| Compound | Symmetry | Case | Theory | Remark | Result |
|---|---|---|---|---|---|
| trimethylsilylated α-cristobalite SiO$_{2}$(101) (2.4 OSiMe3/nm², 2.4 OH/nm²) | - | C atom (in a molecule with no bond to the surface; bonded to O and 2 C; one of 2 alike) of intact adsorbed 2,2,6,6-tetramethyl-3,5-heptanedione (enol), adsorbed at a surface density of 0.61 × 10¹⁴ per cm² | HSE06 ΔSCF on r2SCAN+rVV10 geometries | not checked against measurements; one of several forms of this termination | core-level C 1s binding-energy shift (relative to C bonded to O and 2 C in gaseous Hthd, a mean over 2 such atoms) -0.11 eV |
| Co substituting for Si at the coincidence interface of tetragonal MoSi2(110) with β-Si3N4(0001) | - | substituting on the most open Si site, one solute atom per 0.53 nm², matched at 3:1 surface cells, rotated by 29.9°, Si3N4 strained by 3.1% and 2.8% | r2SCAN | not checked against measurements; an idealized interface, with no sites tried inside the Si3N4 | segregation energy from a substitutional site in bulk MoSi2 (negative if bound) -0.52 eV |
| RhCl3* scission to RhCl2* + Cl* on Si-terminated RhSi (011) (MnP structure type, axis convention b < a < c) precovered by 20.2 Rh nm⁻² | - | simulation cell of 1.58 nm² in the surface plane | harmonic transition-state theory on rev-vdW-DF2 | this method missed its lab check on clean surfaces' barriers; the saddle is mainly another motion than the bond's breaking; may be too fast, as any rise to the separated fragments isn't counted | log10 of the reaction probability per collision from the gas (300 °C) 0.0 |
| hexagonal MoP | P$\bar{6}$m2 | unsupported 1.13-nm-thick nanosheet with (11$\bar{2}$0) faces, made, slab of 7 atomic layers, ordered Cl adlayer (5.6 atoms/nm²) on the top surface, 300 K, transport along [1$\bar{1}$00] | RPBE on rescaled r2SCAN geometries | not checked against measurements; functionals differ widely on its moments; the adsorbed atoms are so close that they probably repel and overlap | ballistic conductance per width 4.20 G₀/nm; ballistic conductance per cross-sectional area 0.286 ×10¹⁵ S/m²; ratio to the bulk's ballistic conductance per area 0.479; ratio to the bulk's conductivity (at the same constant relaxation time) 0.157; share of the ballistic conductance in the majority spin channel 48 % |
| bixbyite In$_{2}$O$_{3}$ | - | complex formed by a nitrogen atom occupying an oxygen lattice site and a titanium atom occupying an indium lattice site, charge +1, spin 1/2, on the In site with 6 O at a mean 2.19 Å, about C1 symmetry, nucleus: In with 6 O at 2.11 to 2.27 Å, 4.18 Å from the atom with the most spin | r2SCAN on HSE06 geometries | this charge is never the stable one; the isotropic part lacks core polarization | isotropic ¹¹⁵In hyperfine coupling a -16.0 MHz; axial ¹¹⁵In hyperfine coupling b (A∥ = a + 2b) 1.00 MHz |
| baddeleyite-type HfO$_{2}$ | - | complex formed by an indium atom occupying a hafnium lattice site and a niobium atom occupying a hafnium lattice site, charge +1, spin 1/2, about C1 symmetry, nucleus: Hf with 7 O at 2.04 to 2.23 Å, 2.23 Å from the atom with the most spin | PBEsol on HSE06 geometries | the isotropic part lacks core polarization | isotropic ¹⁷⁷Hf hyperfine coupling a -11.2 MHz; axial ¹⁷⁷Hf hyperfine coupling b (A∥ = a + 2b) -0.39 MHz |
| 4H-SiC | - | complex formed by an aluminum atom occupying a silicon lattice site and a silicon-on-carbon antisite, 4H polytype, charge +1, on the Si site with 4 C at 1.88 to 1.89 Å and the C site with 4 Si at 1.89 Å, atom: C with 3 Si at 1.86 to 1.92 Å and 1 Al at 1.92 Å, 1.9 Å from the defect | r2SCAN | - | Bader charge of C (ground state) -2.69 e; change in the Bader charge of C (from the perfect crystal) 0.04 e |
| the reaction Ru(C6H6)(tmm)* → Ru(tmm)* + C6H6* on Ru(0001) precovered with 7.5 CO per nm² | - | 1.59 nm² cell, tmm: trimethylenemethane | r2SCAN+rVV10//rev-vdW-DF2 | the same calculation in rev-vdW-DF2 missed its lab check on clean surfaces' barriers; the clean surface's value is doubtful; DFT didn't follow the whole path | energy of the transition state less that on the clean surface, both relative to the gas -0.16 eV |
| unmodified ($\bar{1}$11) face of monoclinic-phase ZrO$_{2}$ | - | ligand transfer O* + PCl3 → O-PCl2* + Cl*, which hands Cl to a top Zr atom (originally bonded to 6 O), periodic surface cell, 1.33 nm² in area | HSE06-D3(BJ)//r2SCAN+rVV10 | not checked against measurements; other bonds change too | reaction energy (from the separated reactants to the product) -3.16 eV |
| ZrSiO$_{4}$ glass | - | one Ne atom, solute at rest in its lowest-energy site in one amorphous cell, centred 2.52 Å from the nearest atom of the solute-free host, minimum solute–host separation r(Ne–O) = 2.59 Å | r2SCAN+rVV10 | a learned potential made the glass | harmonic wavenumber of the guest with the glass held still (highest mode) 180 cm-1; harmonic wavenumber of the guest with the glass held still (2nd highest mode) 130 cm-1; harmonic wavenumber of the guest with the glass held still (3rd highest mode) 90 cm-1 |
| anatase TiO$_{2}$ supercell of 16 formula units with 1 Bi substituting for Ti and 1 F for O | - | space group P1, lowest-energy configuration sampled, fully relaxed at zero pressure, a ≤ b in the parent anatase frame, single domain, strain held fixed, 0 K | r2SCAN+rVV10 with PBEsol's Born charges and ε∞ | this method missed its lab check; functionals give different space groups; seems to include a switch that may be irreversible; the cell is polar, so this may be a frozen ferroelectric's response | permittivity between fields of ±1 MV/cm (along b) 92.8; polarization induced by 1 MV/cm (along b, in the stiffer sense) 5.44 μC/cm²; energy density stored at 1 MV/cm (along b, in the stiffer sense) 2.69 J/cm³; polarization induced by 1 MV/cm (along b, in the softer sense) 10.82 μC/cm²; energy density stored at 1 MV/cm (along b, in the softer sense) 3.24 J/cm³ |
| rhombohedral Bi2Se3 | R-3m | As on Bi's site | r2SCAN+rVV10 with HSE06 band edges | this method missed its lab check | only stable charge 0.00 e |
| Si$_{2}$H$_{6}$(ads) → SiH$_{3}$SiH$_{2}$(ads) + H(ads) on acetylacetonate-covered Mo(110) (2.3 ligands/nm²) | - | 1.75 nm² cell, acac: acetylacetonate | r2SCAN+rVV10//rev-vdW-DF2 | the same calculation in rev-vdW-DF2 missed its lab check on clean surfaces' barriers; the layer has a lower arrangement that the search missed; further bonds break past the saddle; the top lies below the separated reactants or products | energy of the transition state relative to the gas-phase reactant -2.04 eV |
| gaseous HfCl4(OH2) | - | name: aquatetrachlorohafnium | G0W0@ωB97X-D3(BJ)//ωB97X-D3(BJ) | not checked against measurements | binding energy of occupied level 1 (counted from the highest, with levels of like energy grouped) 11.5 eV; binding energy of occupied level 2 (counted from the highest, with levels of like energy grouped) 11.9 eV; binding energy of occupied level 3 (counted from the highest, with levels of like energy grouped) 12.1 eV; binding energy of occupied level 4 (counted from the highest, with levels of like energy grouped) 12.4 eV; binding energy of occupied level 5 (counted from the highest, with levels of like energy grouped) 12.7 eV; binding energy of occupied level 6 (counted from the highest, with levels of like energy grouped) 13.1 eV |
| gas-phase dissociative ionization e⁻ + InH(NMe2)2 → InH(NMe2) + NMe2⁺ (rearranged) + 2 e⁻ | - | - | r2SCAN-D4//ωB97X-D3(BJ) | not checked against measurements | thermochemical threshold energy at 0 K 8.17 eV |
| a shorted capacitor of wurtzite Al0.67Sc0.33N (0001) between Ti-ended TiN(111) electrodes | - | 8 cation planes thick, ordered alloy with zigzag chains of the rarer cation, rock-salt TiN strained to fit the film, abrupt single-domain model, polarized from bottom to top, with one added N atom in the layer of cation plane 4 from the bottom, one per 55 Å², neutral cell, planes counted from the interface that the polarization points away from | r2SCAN+rVV10 | not checked against measurements; the electrode is strained by up to 5.6% | out-of-plane polar cation-anion offset in cation plane 1 0.68 Å; out-of-plane polar cation-anion offset in cation plane 2 0.57 Å; out-of-plane polar cation-anion offset in cation plane 3 0.57 Å; out-of-plane polar cation-anion offset in cation plane 4 0.68 Å; out-of-plane polar cation-anion offset in cation plane 5 0.50 Å; out-of-plane polar cation-anion offset in cation plane 6 0.48 Å |
| AlN | - | titanium atom occupying an aluminum lattice site, charge 0, spin 1/2, about Cs symmetry, nucleus: N with 3 Al at 1.86 to 1.88 Å and 1 Ti at 2.00 Å, 2.0 Å from the atom with the most spin, mean of 2 alike | r2SCAN on HSE06 geometries | - | quadrupole coupling eQVzz/h of ¹⁴N -0.53 MHz; net spin on the atom (in its Voronoi cell) 0.021 electrons |
| monoclinic Ga$_{2}$O$_{3}$ | - | complex formed by a beryllium atom occupying a gallium lattice site and a zirconium atom occupying a gallium lattice site, charge +1, spin 1/2, on the Ga site with 4 O at a mean 1.84 Å and the Ga site with 6 O at a mean 2.00 Å, about C1 symmetry, nucleus: Ga with 6 O at 1.91 to 2.11 Å, 2.11 Å from the atom with the most spin | PBEsol on HSE06 geometries | the isotropic part lacks core polarization | isotropic ⁶⁹Ga hyperfine coupling a -49.6 MHz; axial ⁶⁹Ga hyperfine coupling b (A∥ = a + 2b) -0.91 MHz |
| O-site N near the a-HfO$_{2}$/a-InGa$_{3}$Zn$_{2}$O$_{8}$ interface | - | 1.9 Å deep in the a-HfO$_{2}$ layer measured from interface 1, bonded to 3 Hf and 1 Zn | r2SCAN | one site in one model; includes a wider rearrangement of the stack; not converged with the cell's size; the same calculation in HSE06 missed its lab check | effective correlation energy U (charge +4) 1.10 eV; effective correlation energy U (charge +3) 0.14 eV; effective correlation energy U (charge +2) -0.99 eV |
| hydroxylated anatase TiO2(001), with 4.7 terminal OH per nm² | - | surface O atom (bonded to H and 2 Ti; 0.8 Å below the adsorbate-free surface's top heavy atom) beside intact adsorbed EtCOOH, coverage 0.78 per nm² | r2SCAN on r2SCAN+rVV10 geometries | the real surface's full reconstruction is left out | Bader charge of O (ground state) -1.26 e; Bader charge of O (with the core hole, counting its charge) -0.80 e |
| Ga vacancy near the interface between HfO$_{2}$ and GaN(0001) | - | 6.1-Å depth in GaN relative to interface 1, (0001) (Ga-polar) GaN face adjoining HfO$_{2}$, bonded to 4 N atoms | TASK | one site in one model; not converged with the cell's size; the same calculation in HSE06 missed its lab check | transition level above valence band of GaN (-1/-3) 1.23 eV |
| GeO$_{2}$ glass | - | one H2O molecule, solute at rest in its lowest-energy site in one amorphous cell, centred 1.74 Å from the nearest atom of the solute-free host, minimum solute–host separation r(H–O) = 1.75 Å | r2SCAN+rVV10 | a learned potential made the glass | harmonic wavenumber of the guest with the glass held still (7th highest mode) 390 cm-1; harmonic wavenumber of the guest with the glass held still (8th highest mode) 270 cm-1; harmonic wavenumber of the guest with the glass held still (9th highest mode) 120 cm-1 |
| cubic Sc2O3 | Ia-3 | Zr on Sc's site, on the Sc site with 6 O neighbours at a mean 2.12 Å, net spin 0 μB at charge +1 and 1 μB at charge 0 | r2SCAN | one charge is never the lowest (negative U); such energies were too low in their lab check | vertical photoionization energy (electron release from charge 0) 1.27 eV; vertical emission energy if radiative (hole capture at charge 0) 3.17 eV |
| clean (111) surface of platinum | - | surface Pt atom (bonded to 9 Pt, and to N of the adsorbate; 0.2 Å above the adsorbate-free surface's top heavy atom) beside intact adsorbed pyridine, adsorbed at a surface density of 0.94 × 10¹⁴ per cm² | PBEsol ΔSCF on r2SCAN+rVV10 geometries | its lab check passed, but had no case like this | core-level Pt 4f7/2 binding energy (from the Fermi level, calibrated to one measured line) 71.14 eV; core-level Pt 4f7/2 binding-energy shift (relative to the substrate's own line) 0.08 eV |